{"formula": "strontium stannate", "sg": "C222₁", "xc": "HSE", "calculated widest gap near the Fermi level [eV]": 3.773, "calculated gap between filled and empty levels [eV]": 3.773, "expt.": "SrSnO3 (perovskite, Pnma): optical gap = 4.06 eV"}
{"formula": "MnFe2Co", "sg": "Pmm2", "case": "(110) surface, 7.9 Å film", "xc": "GGA-PBEsol", "surface energy [J/m²]": 3.0}
{"formula": "hexagonal chromium disilicide", "case": "Ru at the Si position, 1 out of 18", "xc": "GGA-PBEsol", "substitution energy [eV]": 2.2}
{"formula": "Mg₂TiAu₃ intermetallic", "sg": "P4/mmm", "case": "(110) surface, 6.7 Å thin film", "xc": "PBEsol+DMFT", "largest lasting moment of a d shell in the paramagnet [μB]": 0.811, "largest instantaneous moment of a d shell [μB]": 1.842, "mass enhancement of the quasiparticles": 1.488}